{"formula": "diffusion of the interstitial O along the Σ7 (321)[-111] symmetric tilt grain boundary in CsCl-type NiAl", "xc": "r2SCAN meta-GGA", "remark": "not checked against measurements; some host atoms leave their sites in the lowest form", "segregation energy referenced to the identical defect in bulk NiAl (negative values favor segregation) [eV]": -1.55}